* P on an Al site at the Al-terminated θ-CuAl2(001)/N-terminated WC-type TaN(0001) coincidence interface, most favorable segregation site, 1 solute per 1.08 nm², supercell with 3:15 surface cells, rotation angle 15°, in-plane strains in TaN of 0.1% and -3.7%: r2SCAN meta-GGA (remark: an idealized interface, with no sites tried inside the TaN) shortest P-Al distance from the solute 2.33 Å, shortest P-Cu distance from the solute 2.35 Å, Bader charge of the P solute -1.41 e, Voronoi volume of the P solute 13.4 Å³